Computed values

hydrogen-passivated silicon (110) surface outside the reaction site, reaction Si2H6(g) → Si2H5* + H* (dissociative adsorption; Si2H5 goes to the Ge atom and H to the Si atom) at two bonded surface atoms (bare Si and bare Ge), slab model with a 1.25 nm² lateral cell
functional: HSE06-D3(BJ)//r2SCAN+rVV10
remark: r2SCAN+rVV10 missed its lab check on barriers
activation barrier (from the adsorbed state): 0.37 eV
transition-state energy (relative to the separated reactants): -0.24 eV
reverse barrier: 2.05 eV
overall barrier (largest rise from any state to a later one): 0.37 eV

MoSi2-type Ti2Pd [I4/mmm], r2SCAN structure
functional: PBEsol + Boltzmann transport with a constant mean free path
remark: the same calculation in r2SCAN missed its lab check
apparent carrier density from the size of the mean Hall coefficient at 295 K: 30.4 ×10²² cm⁻³
Hall mobility at 295 K per nm of mean free path: 0.184 cm²/(V s)

dissociative electron attachment to gas-phase C2F5 forming CF2⁻ and CF3, parent molecule: pentafluoroethyl radical
functional: PBE0-D3(BJ)//ωB97X-D3(BJ)
remark: not checked against measurements
thermochemical threshold energy at 0 K: 2.26 eV

NMe3 adsorbed on amorphous Al2O3 with 7.2 OH per nm², associative (non-dissociative) adsorption at 0.90 nm⁻²
functional: ωB97M-V//r2SCAN+rVV10
remark: not checked against measurements; one small patch, and a learned potential made the glass; the surface is metastable, as it has a lower form
adsorption energy (negative if bound): -1.50 eV

CH3N(C)CH2CHNC adsorbed on Al/Co-terminated CoAl(110)
functional: rev-vdW-DF2
remark: this method missed its lab check
formation energy (against CH4(g), NH3(g) and H2(g)): 5.60 eV

Sn–O bond-breaking reaction of HBr with the Sn(CH3)(OH)2-OSn(OH)2CH3 cluster (Sn-oxo photoresist model) in water, 3 extra explicit H2O, [preassociated etchant] = 1 M, via initial coordination of the entering group to the metal
functional: r2SCAN-D4/SMD//B3LYP-D4
remark: this method missed its lab check; rough, as its top isn't a saddle; the metal has fewer neighbors than in many solids, so may react far more easily than its film; the metal may hold too few waters; ωB97M-V's barriers on metals are below measured ones; forms with a further bridge, which can be much lower, were left out
Gibbs energy barrier at 25 °C (largest rise from the reactants or any minimum reached first): 45.1 kJ/mol
log10 of the Eyring rate per bond in s⁻¹ (25 °C, 1 mol/L of preassociated etchant): 4.9

dissociative electron attachment to gas-phase TiCl(OH)2 forming OH⁻ and TiCl(OH)
functional: CCSD(T)//ωB97X-D3(BJ)
remark: not checked against measurements
thermochemical threshold energy at 0 K: 3.42 eV

NH2/NH-terminated amorphous Si3N4 (4.3 NH2/nm², 4.3 NH/nm²), SiH2I2 adsorbed, 1.16 nm² of surface per supercell
functional: r2SCAN+rVV10
remark: not checked against measurements; one patch of a glass that a learned potential made; the adsorbed molecule has a nearly broken bond; the slab has a lower form
molecular adsorption energy (negative if bound): -1.04 eV

bare Mo(110), reaction [C2H5S]* + Mo(CO)6 → [C2H5S]Mo(CO)5* + CO at a full inhibitor layer of ethanethiol (bound by EtSH → C2H5S* + ½ H2; 5.9 per nm²), less one molecule per cell,, 1.54 nm² cell, gas at 10 Pa
functional: transition-state theory on rev-vdW-DF2//r2SCAN+rVV10
remark: not checked against measurements; from a constrained structure, not a true saddle; with estimated vibrations
Arrhenius activation energy of the reaction from the adsorbed state (250 °C): 1.03 eV
log10 of the rate constant of the reaction from the adsorbed state in s⁻¹ (250 °C): 0.5
log10 of the reaction probability per collision (250 °C): -16.2

diffusion of the interstitial O along the coincidence interface of Al3Sc(111) with O-terminated α-quartz SiO2(0001), periodic interface cell with 3:4 surface cells, 30° between the lattices, SiO2 strain 1.7% × 1.7%
functional: RPBE
remark: the same calculation in r2SCAN missed its lab check; an idealized interface; a lower structure may exist
migration barrier (along [10-1]): 1.74 eV
migration barrier (along [-12-1]): 1.74 eV
migration barrier in the easiest direction minus the bulk's: 1.22 eV
migration barrier in the easiest direction minus the bulk's, plus the segregation energy: -1.08 eV

amorphous HfO2 with 6.7 OH per nm², reaction [C2H5O]* + HfCp(NMe2)3 → NMe2* + [C2H5O]Hf(C5H5)(NMe2)2 (HfCp(NMe2)3 = (cyclopentadienyl)tris(dimethylamido)hafnium) at a full inhibitor layer of ethanol (bound by EtOH + OH* → C2H5O* + H2O; 5.9 per nm²), less one molecule per cell,, 1.19 nm² cell, gas at 10 Pa
functional: transition-state theory on HSE06-D3(BJ)//r2SCAN+rVV10
remark: not checked against measurements; a higher saddle may lie on the way; from a constrained structure, not a true saddle; one patch of a glass that a learned potential made; the constraint may raise the top; with estimated vibrations
log10 of the rate constant of the reaction from the adsorbed state in s⁻¹ (250 °C): -20.8

indium gallium zinc oxide (ZnInGaO4) [R3m], Pt incorporated on the Ga sublattice
functional: HSE
remark: spin-orbit coupling matters here, and is left out; less sure for a partly filled d or f shell; the host's gap may be too narrow
transition level above valence band (+1/0): 0.99 eV
transition level below conduction band (+1/0): 2.05 eV
transition level above valence band (0/-1): 2.09 eV
transition level below conduction band (0/-1): 0.95 eV

gas-phase electron-impact dissociative ionization HNO3 + e⁻ → OH⁺ + NO2 + 2e⁻, parent molecule: nitric acid
functional: ωB97M-V//ωB97X-D3(BJ)
thermochemical threshold energy at 0 K: 15.08 eV

SiCl(CH3)2(ads) on Ir(111)
functional: rev-vdW-DF2
remark: this method missed its lab check
formation energy (against CH4(g), SiH4(g), HCl(g) and H2(g)): -2.27 eV

low quartz (silica), N incorporated on the O sublattice next to Ga incorporated on the Si sublattice, charge +1, spin 1/2, about C1 symmetry, nucleus: O with 2 Si at 1.59 to 1.63 Å, 2.72 Å from the atom with the most spin
functional: DD-PBE0 on HSE06 geometries
isotropic ¹⁷O hyperfine coupling a: -6.46 MHz
axial ¹⁷O hyperfine coupling b (A∥ = a + 2b): -3.72 MHz
quadrupole coupling eQVzz/h of ¹⁷O: -5.47 MHz
net spin on the atom (in its Voronoi cell): 0.018 electrons

the gas-phase reaction Ge2H6 → GeH(GeH3) + H2
functional: ωB97M-V//PBE0-D3(BJ) in PySCF
remark: this method missed its lab check
activation enthalpy at 298 K (one step): 194.2 kJ/mol

amorphous InZnO_x (In/Zn = 2/1), In atom (bonded to 4 O; 3.36 Å from the defect) at interstitial H (charge -1; as H on metal; nearest metals In at 1.9 Å, In at 1.9 Å, In at 3.0 Å, In at 3.1 Å and In at 3.4 Å)
functional: HSE06 on r2SCAN geometries
remark: such values missed their lab check, which had only other elements; a learned potential made the glass; the structure isn't a minimum in HSE06; usually not the lowest form at this charge
quadrupole coupling C_Q of ¹¹⁵In: -245 MHz

H-covered Si(001)-(2×1) with rebonded SB step edges, apart from the reacting sites, reaction GeCl4(g) → GeCl3* + Cl* (dissociative adsorption) at two neighbouring rebonded atoms at a step's foot (bare Si and bare Si), slab model with a 4.73 nm² lateral cell
functional: r2SCAN+rVV10
length of the new Ge-Si bond in the product: 2.40 Å
length of the new Cl-Si bond in the product: 2.08 Å

La2Rh7 [R-3m], r2SCAN-relaxed structure
functional: r²SCAN
mean Fermi velocity: 3.25 ×10⁵ m/s

SiH3SiH2SiH2 adspecies on the Si termination of NbSi2(10-12)
functional: optB88-vdW//rev-vdW-DF2
remark: the same calculation in rev-vdW-DF2 missed its lab check; some starts fell apart, so it may be short-lived
formation energy (against SiH4(g) and H2(g)): -1.41 eV

a-Ir20Al80, generated by melt quenching
functional: GGA-PBEsol
remark: a learned potential made the glass
shortest distance from Ir to the nearest Ir: 2.73 Å
shortest distance from Ir to the nearest Al: 2.39 Å
shortest distance from Al to the nearest Al: 2.45 Å

an adlayer of atomic F on Ni(111), 0.85 nm² cell
functional: rev-vdW-DF2
remark: not checked against measurements
mean formation energy per adsorbate (16.5 per nm², against F2(g)): -2.35 eV
mean formation energy per adsorbate (18.9 per nm², against F2(g)): -2.19 eV

TiB2 [P6/mmm], Co migration by the vacancy mechanism, on Ti's site, paired with a vacancy of Ti
functional: optB86b-vdW on r2SCAN geometries
remark: the same calculation in r2SCAN missed its lab check; may not be converged with the cell's size
activation energy of diffusion at a fixed vacancy concentration: 4.79 eV

amorphous ZrO2 film on amorphous Al2O3, O atom (bonded to 3 Al at 1.77 to 1.84 Å; 2.6 Å from the defect's centre; 3.8 Å into the amorphous Al2O3 from the interface) at an O vacancy (charge +2; 5.2 Å into the amorphous Al2O3 from the interface) in a stack
functional: HSE06 ΔSCF
remark: atoms' shifts narrowly missed their lab check; one small model of the interface; includes a wider rearrangement of the stack; includes this model's interface dipole
core-level O 1s binding-energy shift (relative to the mean line inside the amorphous ZrO2 without the defect): 1.32 eV